compound; space group; theory; remark; result
Zr3NbO8; P-43m; DFT (PBEsol); -; N(E) within ~0.4 eV of EF 0.464 states/eV per atom
Al3Bi3Cd2S3Zn; Cm; SevenNet-0 (machine-learned potential); -; minimum optical phonon frequency ω_min at the Γ point (imaginary modes negative) 38.10 cm-1
Cu2MgY; P4/mmm; DFT (PBEsol); without LO-TO splitting; highest-frequency Γ mode without LO–TO splitting 253 cm-1
Al2BGa2P5; R3m; DFT (PBEsol); -; "C13 49.16 GPa; C33 205.1 GPa; C44 47.30 GPa; Poisson's ratio (Voigt–Reuss–Hill average) 0.262; empirically estimated Vickers hardness 7.984 GPa; longitudinal wave speed cL in a polycrystal 7.135 km s⁻¹"